Simulation summary

Calculations on the ligand transfer F* + SiCl3(CH3) → Cl* + SiFCl2(CH3), which hands Cl to a top Al atom (originally bonded to 4 F and 2 O) on amorphous AlOF (a-AlOF) (periodic surface cell, 1.39 nm² in area) with r²SCAN+rVV10 (remark: one site of one small amorphous model; the starting site has a lower form) yield a q$_{TS}$(Al) of the reacting atom (Bader) of 2.62 e, a q$_{TS}$(F) of the reacting atom (Bader) of -0.90 e, a q$_{TS}$(Si) of the reacting atom (Bader) of 2.98 e and a q$_{TS}$(Cl) of the reacting atom (Bader) of -0.78 e.